Computed values

Crystal, Space group, System, Theory, Remark, Result
Al1 B1 N2, No. 156, -, DFT (r2SCAN), -, harmonic mean of the directional hole effective masses 0.789 m0
Ge9Si, I-4m2, +2.4% biaxial strain in the (001) plane, GFN1-xTB (tight binding), -, volume per atom 25 A^3/atom
Bi₂S₃ (bismuth sulfide), -, freestanding sheet, DFT (r2SCAN), -, VBM depth below vacuum 6.7 eV
Pt1 Si2 Ti1, No. 31, +3% biaxial strain parallel to (001), DFT (PBE), -, volume per atom 16 A^3/atom
ZnO (zinc oxide), No. 194, -, LDA (VWN), doubtful: it includes the strain energy of another functional's geometry, energy relative to wurtzite 294.6 meV atom⁻¹
Ca3 Se1 Si1, No. 156, -, RPBE, doubtful: it includes the strain energy of another functional's geometry, enthalpy of formation -0.8 eV atom⁻¹
Ag1 Re2 Zn1, No. 123, -, DFT (PBEsol), -, volume per atom 15 A^3/atom
Al1 Ga1 N2, No. 156, +0.5% uniaxial strain parallel to [11̄00], WC, -, calculated lowest direct bandgap 2.761 eV
Mo1 Si4 W1, No. 67, +1% biaxial strain parallel to (010), DFT (PBEsol), -, a-axis length 4.572 Å; b lattice parameter 7.800 Å; cell parameter along the c axis 9.143 Å; volumetric mass density 7.988 g/cc; mean nearest-neighbour distance 2.587 Å; minimum first-shell distance around W 2.612 Å
NaAsF₆ (sodium hexafluoroarsenate), No. 225, -, AM05, -, calculated lowest direct bandgap 4.668 eV
rutile tin dioxide, No. 136, -, MACE-MPA-0 (machine-learned potential), -, ΔE relative to P63/mmc -467.9 meV atom⁻¹
Sc1 Se2 Tl1, No. 166, -, DFT (PBEsol), -, lowest zone-center optical phonon frequency (negative if imaginary) 48.84 cm^-1
Al2 Cu3 Ni2, No. 160, "(0001) biaxial strain, ε∥ = -3%, ε⊥ = 0", EAM (force field), doubtful: it relaxed to a cell whose proportions differ from the given one's by over 8%, total energy per atom referenced to zero strain 12.86 meV atom⁻¹; average of the two in-plane principal stresses (tension taken as positive) -5.988 GPa
fcc Ir, Fm-3m, -, LDA (VWN), -, "near-Fermi-level density of states (DOS, window half-width ≈ 0.2 eV) 0.902 states/eV per atom; mean Fermi velocity ⟨vF⟩ 7.995 10⁵ m/s"
Na3 O13 V6, No. 12, -, DFT (r2SCAN), -, net magnetization 0.3 μB per atom
La4 O8 Pd1 Zn1, No. 12, -, DFT (PBEsol), doubtful: the gap is so narrow that the bands may be crossed or inverted, calculated lowest direct bandgap 1.156 eV
Ge1 O4 Si1, No. 65, at the lattice parameters of SnSiO₄, DFT (r2SCAN), -, calculated lowest direct bandgap 1.871 eV
Cd1 Mn1 Te2, No. 164, -, DFT (PBE), -, "near-Fermi-level density of states (DOS, window half-width ≈ 0.2 eV) 0.307 states/eV per atom; mean Fermi velocity ⟨vF⟩ 3.631 10⁵ m/s; electron spin polarization in an energy window around EF 12.21 %; maximum site-projected spin moment 4.208 μ_B"
Ge1 O8 Si2 Sn1, No. 10, -, SevenNet-0 (machine-learned potential), -, lowest zone-center optical phonon frequency (negative if imaginary) 143.3 cm^-1
YNbO₄ (yttrium niobate), No. 13, initial symmetry P2/c, SevenNet-0 (machine-learned potential), -, enthalpy of formation -3.1 eV atom⁻¹
chalcopyrite CdSnSb₂, -, -, DFT (LDA), doubtful, G_VRH 20.49 GPa; E_VRH 53.58 GPa; second-order elastic constant C11 65.27 GPa; second-order elastic constant C12 37.37 GPa; second-order elastic constant C13 36.93 GPa; second-order elastic constant C33 64.15 GPa
C2 Nb1 Ta1, No. 187, +0.8% biaxial strain parallel to (0001), SevenNet-l3i5 (machine-learned potential), without LO-TO splitting, maximum zone-center phonon frequency (no LO-TO splitting) 615 cm^-1
B2 Eu3 Pd6 Pt1, No. 166, -, PBE+U, -, net magnetization 1.8 μB per atom
MnFePt2, I-4m2, -1% uniaxial strain along [001], RPBE, -, net magnetization 0.1 μB per atom
C40 NbSi2, P6422, -, PW91, -, "near-Fermi-level density of states (DOS, window half-width ≈ 0.2 eV) 0.391 states/eV per atom"
Bi1 Li2 Nb1 O6, No. 148, +4.5% biaxial strain parallel to (0001), DFT (PBE), -, volume per atom 12 A^3/atom
Fe1 Mn2 O6, -, freestanding sheet, BLYP, not the ground state, net magnetization 0.9 μB per atom
PbMgS2, P3m1, -, rev-vdW-DF2, -, volume per atom 28 A^3/atom
Al2 Ga1 In1 N4, No. 111, -1.6% uniaxial strain parallel to [001], DFT (PBEsol), -, electron effective mass m* 0.21 m0
S1 Se1 Sn4 Te2, No. 6, -, rev-vdW-DF2, doubtful, electron effective mass m* 0.22 m0
ZrGeO4, P4/nbm, -, DFT (PBEsol), -, "G_VRH 77.87 GPa; E_VRH 210.2 GPa; ν (Hill average) 0.350; longitudinal acoustic velocity (polycrystalline average) 7.409 km s⁻¹; speed of sound (shear waves, polycrystal) 3.560 km s⁻¹"
Cd1 S2 Zn1, No. 156, at a pressure of 6 GPa, DFT (PBE), -, harmonic mean of the directional hole effective masses 0.426 m0